Calculated properties

compound	space group	system	theory	remark	result
pristine Ru(0001)	-	band of the symmetric Ti-Cl stretch of Cl bonded to Ru and Ti (mixed with the Ti-Cl stretch of Cl bonded to two Ru and Ti; Ru-Ti stretch of Ti bonded to three Cl and Ru; one mode per cell) at the reacting site after the step TiCl4 → TiCl3* + Cl*, A_cell = 1.0 nm²	rev-vdW-DF2	such values missed their lab check in r2SCAN+rVV10; the product may have lower forms	band position (harmonic approximation) 321 cm⁻¹
Ga_Si near the Si3N4/Al0.25Ga0.75N heterointerface on the polar faces	-	0.8 Å into the amorphous Si3N4 from interface 2, the N face, (000-1), of Al0.25Ga0.75N against Si3N4, at a site bonded to 4 N, Fermi level at the VBM of Al0.25Ga0.75N, against α-Ga and Si	HSE06 hybrid DFT	one site in one model; a hybrid's energy for a metal is a doubtful reference; not checked against measurements	E_form(q = 0) 3.47 eV; E_form(q = -1) 4.49 eV
orthorhombic hafnium oxide (HfO2)	Pca2_1	substitutional Ti impurity at the Hf site neighboring H in an interstitial position, charge -2, spin 1/2, about C1 symmetry, nucleus: Hf with 7 O at 2.02 to 2.30 Å, 3.72 Å from the atom with the most spin	HSE06 hybrid DFT	hardly checked against measurements for such a metal; the electron may be partly the host's own; the isotropic part lacks core polarization	smallest-magnitude principal value of the ¹⁷⁷Hf hyperfine tensor 3.66 MHz; principal component of A(¹⁷⁷Hf) with the second-largest magnitude 3.70 MHz; principal component of A(¹⁷⁷Hf) with the largest absolute value 4.19 MHz
α-Al2O3	R-3c	substitutional C impurity at the Al site, charge state -1	HSE06 hybrid DFT	-	d(C–O) to the closest O atom 1.24 Å; bond-stretching force constant k between C and its nearest O neighbor 46.9 eV/Å²; C–O distance to the 2nd nearest O atom 1.98 Å; C–O stretching force constant for the 2nd nearest O atom -1.2 eV/Å²; C–O distance (3rd nearest O atom) 2.17 Å; C–O stretching force constant for the 3rd nearest O atom 0.2 eV/Å²
gaseous GeMe3I	-	name: iodotrimethylgermane	binary-encounter-Bethe (BEB) theory on Hartree-Fock orbitals with an ωB97M-V threshold	this method missed its lab check	maximum of the total ionization cross section σ_ion(E) for electron collisions 17.7 Å²
orthorhombic molybdenum nitride (MoN)	Pnma	Re in an interstitial position	r2SCAN meta-GGA	-	QTAIM atomic charge q(Re) 0.79 e; local magnetic moment on Re 0 μB; defect relaxation volume 23.2 Å3; d_min(Re-N) 1.90 Å; d_min(Re-Mo) 2.47 Å
AlN(10-10), with one OH on each top Al and one H on each top N	-	C atom (in C2H6In; bonded to 3 H and In; one of 2 alike) of the adsorbed product of the step O-H* + InMe3 → O-InMe2* + CH4, coverage 1.08 per nm²	PBEsol ΔSCF on r2SCAN+rVV10 geometries	its lab check passed, but had no case like this; the surface is metastable, as it has a lower form; the product may have lower forms	binding energy Eb of the carbon 1s level with respect to the vacuum level of the surface without adsorbates (calibrated to one measured line) 288.60 eV
S_Si associated with H near the HfO2/SiO2/Si0.75Ge0.25(001) interface, Si0.75Ge0.25 strained to Si	-	d = 2.5 Å into Si0.75Ge0.25, measured from interface 1 (SiO2 on the upper (001) face of Si0.75Ge0.25)	HSE06 hybrid DFT	one site in one model; includes a wider rearrangement of the stack; not checked against measurements	detachment energy of hydrogen as a free atom, with the charge state staying at +1 2.79 eV; binding energy relative to an isolated H atom (positive if bound) with the Fermi level at the valence band maximum of Si0.75Ge0.25 2.77 eV; energy released on binding a free H atom with the Fermi level in the middle of the Si0.75Ge0.25 band gap 2.79 eV; binding energy relative to an isolated H atom with the Fermi level at the conduction band minimum of Si0.75Ge0.25 (positive = bound) 2.74 eV